{"compound": "a-As50Sb11Te39", "method": "r2SCAN+rVV10", "remark": "a learned potential made the glass", "mass per unit volume [g/cm³]": 5.450, "modulus of elasticity [GPa]": 23.1, "average number of nearest neighbors per atom": 2.69, "average nearest-neighbor bond length [angstrom]": 2.656, "formation energy per atom [eV per atom]": 0.0981}
{"compound": "amorphous Si62La17B16Y5 oxynitride with 40% N", "method": "r2SCAN+rVV10", "remark": "a learned potential made the glass", "mass per unit volume [g/cm³]": 3.539, "modulus of elasticity [GPa]": 99.5, "cation coordination number (mean)": 4.47, "average nearest-neighbor bond length [angstrom]": 1.940, "formation energy per atom [eV per atom]": -2.30}
{"compound": "amorphous Co68P14Mo12C6", "method": "r2SCAN", "remark": "a learned potential made the glass", "mass per unit volume [g/cm³]": 8.421, "average number of nearest neighbors per atom": 11.8, "average nearest-neighbor bond length [angstrom]": 2.499, "formation energy per atom [eV per atom]": 0.0357}
{"compound": "W63Ir37 metallic glass", "method": "r2SCAN", "remark": "a learned potential made the glass", "mass per unit volume [g/cm³]": 19.63, "average number of nearest neighbors per atom": 12.3, "average nearest-neighbor bond length [angstrom]": 2.818, "formation energy per atom [eV per atom]": 0.114}
{"compound": "a-Si0.52La0.31B0.17O0.88N0.587", "method": "r2SCAN+rVV10", "remark": "a learned potential made the glass", "mass per unit volume [g/cm³]": 4.089, "modulus of elasticity [GPa]": 98.1, "cation coordination number (mean)": 4.78, "average nearest-neighbor bond length [angstrom]": 2.059, "formation energy per atom [eV per atom]": -2.41}
{"compound": "amorphous 54ZrO2-46TiO2 (mol%)", "method": "r2SCAN+rVV10", "remark": "a learned potential made the glass", "mass per unit volume [g/cm³]": 4.814, "modulus of elasticity [GPa]": 132, "cation coordination number (mean)": 6.21, "average nearest-neighbor bond length [angstrom]": 2.056, "formation energy per atom [eV per atom]": -3.49}
{"compound": "amorphous 64ZnO-30GeO2-6SnO2 (mol%)", "method": "r2SCAN+rVV10", "remark": "a learned potential made the glass", "mass per unit volume [g/cm³]": 5.294, "modulus of elasticity [GPa]": 88.9, "cation coordination number (mean)": 4.43, "average nearest-neighbor bond length [angstrom]": 1.938, "formation energy per atom [eV per atom]": -1.66}
{"compound": "Co42Fe42B16 metallic glass", "method": "r2SCAN", "remark": "a learned potential made the glass", "mass per unit volume [g/cm³]": 7.908, "average number of nearest neighbors per atom": 12.3, "average nearest-neighbor bond length [angstrom]": 2.464, "formation energy per atom [eV per atom]": 0.0212}
{"compound": "amorphous 50ZnO-25GeO2-20WO3-5SiO2 (mol%)", "method": "r2SCAN+rVV10", "remark": "a learned potential made the glass", "mass per unit volume [g/cm³]": 5.231, "modulus of elasticity [GPa]": 58.5, "cation coordination number (mean)": 4.47, "average nearest-neighbor bond length [angstrom]": 1.891, "formation energy per atom [eV per atom]": -1.90}
{"compound": "Fe66P16B10Nb8 metallic glass", "method": "r2SCAN", "remark": "a learned potential made the glass", "mass per unit volume [g/cm³]": 7.127, "average number of nearest neighbors per atom": 11.9, "average nearest-neighbor bond length [angstrom]": 2.545, "formation energy per atom [eV per atom]": -0.117}
{"compound": "a-Sb24Ge11.5Ga10S34.9Se19.6", "method": "a learned potential", "density (d) [g/cm³]": 4.373, "atomic density [atoms/nm³]": 36.98, "average number of nearest neighbors per atom": 2.853}
{"compound": "amorphous Hf63Si27Ta10 oxide", "method": "r2SCAN+rVV10", "remark": "a learned potential made the glass", "mass per unit volume [g/cm³]": 7.163, "modulus of elasticity [GPa]": 115, "cation coordination number (mean)": 5.56, "average nearest-neighbor bond length [angstrom]": 1.993, "formation energy per atom [eV per atom]": -3.41}
{"compound": "a-Sb35Ge13Se27Te25", "method": "r2SCAN+rVV10", "remark": "a learned potential made the glass", "mass per unit volume [g/cm³]": 5.522, "modulus of elasticity [GPa]": 22.8, "average number of nearest neighbors per atom": 2.72, "average nearest-neighbor bond length [angstrom]": 2.728, "formation energy per atom [eV per atom]": -0.0586}
{"compound": "a-Sn10Te75Se15", "method": "r2SCAN+rVV10", "remark": "a learned potential made the glass", "mass per unit volume [g/cm³]": 5.661, "modulus of elasticity [GPa]": 19.7, "average number of nearest neighbors per atom": 2.43, "average nearest-neighbor bond length [angstrom]": 2.809, "formation energy per atom [eV per atom]": 0.0286}
{"compound": "amorphous Ge50Se36S14", "method": "r2SCAN+rVV10", "remark": "a learned potential made the glass", "mass per unit volume [g/cm³]": 4.528, "modulus of elasticity [GPa]": 31.9, "average number of nearest neighbors per atom": 3.00, "average nearest-neighbor bond length [angstrom]": 2.454, "formation energy per atom [eV per atom]": -0.130}
{"compound": "amorphous W51B37Ir12", "method": "r2SCAN", "remark": "a learned potential made the glass", "mass per unit volume [g/cm³]": 16.30, "average number of nearest neighbors per atom": 11.3, "average nearest-neighbor bond length [angstrom]": 2.579, "formation energy per atom [eV per atom]": 0.00343}
{"compound": "amorphous W58B27Ta15", "method": "r2SCAN", "remark": "a learned potential made the glass", "mass per unit volume [g/cm³]": 16.39, "average number of nearest neighbors per atom": 11.9, "average nearest-neighbor bond length [angstrom]": 2.710, "formation energy per atom [eV per atom]": 0.0421}
{"compound": "a-Sb28Ge10Se57S5", "method": "r2SCAN+rVV10", "remark": "a learned potential made the glass", "mass per unit volume [g/cm³]": 4.800, "modulus of elasticity [GPa]": 17.3, "average number of nearest neighbors per atom": 2.53, "average nearest-neighbor bond length [angstrom]": 2.541, "formation energy per atom [eV per atom]": -0.209}
{"compound": "a-Si0.45Ta0.45La0.1O1.227N0.632", "method": "a learned potential", "density (d) [g/cm³]": 5.588, "atomic density [atoms/nm³]": 70.51, "mean coordination number (CN) of cations": 4.909}
{"compound": "Co50Fe26B15Ta9 metallic glass", "method": "r2SCAN", "remark": "a learned potential made the glass", "mass per unit volume [g/cm³]": 9.395, "average number of nearest neighbors per atom": 12.2, "average nearest-neighbor bond length [angstrom]": 2.496, "formation energy per atom [eV per atom]": 0.0170}
{"compound": "amorphous 74.2SiO2-18.9K2O-6.9P2O5 (mol%)", "method": "r2SCAN+rVV10", "remark": "a learned potential made the glass", "mass per unit volume [g/cm³]": 2.296, "modulus of elasticity [GPa]": 39.3, "cation coordination number (mean)": 4.79, "average nearest-neighbor bond length [angstrom]": 2.131, "formation energy per atom [eV per atom]": -2.78}
{"compound": "a-Si–O–N (38.9 at.% Si, 27.5 at.% O and 33.6 at.% N)", "method": "r2SCAN+rVV10", "remark": "a learned potential made the glass", "mass per unit volume [g/cm³]": 2.822, "modulus of elasticity [GPa]": 177, "cation coordination number (mean)": 3.99, "average nearest-neighbor bond length [angstrom]": 1.699, "formation energy per atom [eV per atom]": -1.79}
{"compound": "a-Ag24Si22S54", "method": "r2SCAN+rVV10", "remark": "a learned potential made the glass", "mass per unit volume [g/cm³]": 3.834, "modulus of elasticity [GPa]": 33.5, "average number of nearest neighbors per atom": 3.62, "average nearest-neighbor bond length [angstrom]": 2.409, "formation energy per atom [eV per atom]": -0.437}
{"compound": "a-Ta0.45Si0.35La0.2O1.293N0.554", "method": "a learned potential", "density (d) [g/cm³]": 6.039, "atomic density [atoms/nm³]": 70.21, "mean coordination number (CN) of cations": 5.334}
{"compound": "amorphous Hf52La25Si23 oxide", "method": "r2SCAN+rVV10", "remark": "a learned potential made the glass", "mass per unit volume [g/cm³]": 7.010, "modulus of elasticity [GPa]": 105, "cation coordination number (mean)": 5.93, "average nearest-neighbor bond length [angstrom]": 2.150, "formation energy per atom [eV per atom]": -3.58}
{"compound": "a-Si0.6La0.4O1.2N0.4", "method": "r2SCAN+rVV10", "remark": "a learned potential made the glass", "mass per unit volume [g/cm³]": 4.412, "modulus of elasticity [GPa]": 93.0, "cation coordination number (mean)": 5.18, "average nearest-neighbor bond length [angstrom]": 2.137, "formation energy per atom [eV per atom]": -2.82}
{"compound": "a-Sb24Te44Se32", "method": "r2SCAN+rVV10", "remark": "a learned potential made the glass", "mass per unit volume [g/cm³]": 5.516, "modulus of elasticity [GPa]": 19.8, "average number of nearest neighbors per atom": 2.44, "average nearest-neighbor bond length [angstrom]": 2.742, "formation energy per atom [eV per atom]": -0.0304}
{"compound": "amorphous As5Se90S5", "method": "r2SCAN+rVV10", "remark": "a learned potential made the glass", "mass per unit volume [g/cm³]": 4.083, "modulus of elasticity [GPa]": 11.0, "average number of nearest neighbors per atom": 2.05, "average nearest-neighbor bond length [angstrom]": 2.353, "formation energy per atom [eV per atom]": 0.0821}
{"compound": "amorphous 70TiO2-30PbO (mol%)", "method": "r2SCAN+rVV10", "remark": "a learned potential made the glass", "mass per unit volume [g/cm³]": 5.636, "modulus of elasticity [GPa]": 75.6, "cation coordination number (mean)": 5.64, "average nearest-neighbor bond length [angstrom]": 2.131, "formation energy per atom [eV per atom]": -2.87}
{"compound": "amorphous Si66B19Zr15 oxide", "method": "r2SCAN+rVV10", "remark": "a learned potential made the glass", "mass per unit volume [g/cm³]": 2.643, "modulus of elasticity [GPa]": 60.3, "cation coordination number (mean)": 4.05, "average nearest-neighbor bond length [angstrom]": 1.670, "formation energy per atom [eV per atom]": -2.98}
{"compound": "amorphous 25.4Al2O3-45.1MgO-29.5SiO2 (mol%)", "method": "a learned potential", "density (d) [g/cm³]": 2.756, "atomic density [atoms/nm³]": 82.11, "mean coordination number (CN) of cations": 4.397}
{"compound": "W70B18Nb12 metallic glass", "method": "r2SCAN", "remark": "a learned potential made the glass", "mass per unit volume [g/cm³]": 15.92, "average number of nearest neighbors per atom": 12.2, "average nearest-neighbor bond length [angstrom]": 2.782, "formation energy per atom [eV per atom]": 0.176}